Calculated properties

α-B | DD-RSH-CAM | computed minimum vertical band gap: 2.520 eV [measured: B (amorphous): smallest direct gap 1.38 eV (film, from spectral dependence of imaginary permittivity, optical constants)]
FePtCo [Imm2] | LDA | density of states within about 0.2 eV of the Fermi energy: 1.245 states/eV per atom | mean magnitude of the group velocity on the Fermi surface: 2.610 10⁵ m/s | DOS spin polarization near E_F: -47.78 % | maximum local spin moment: 2.603 μ_B
Al3PAs2 [P3m1] | PBEsol | directionally averaged long-wavelength refractive index: 3.019 | extraordinary minus ordinary refractive index: -0.004
WSe2O [P4/mmm] | HSE06 | mean atomic volume: 22.8 Å³/atom
Pb2Cd2SSe3 [P3m1] | HSE06 | formation enthalpy: -0.57 eV atom⁻¹
WSeS [P-3m1], 4/4 superlattice | rVV10 | mean atomic volume: 19.9 Å³/atom
Sn2AuAg3Pd6 [Cm] | r2SCAN | formation enthalpy: -0.31 eV atom⁻¹
LiH2I [Pmmn] | rVV10 (remark: without LO-TO splitting) | highest Γ-point phonon frequency: 4315 cm-1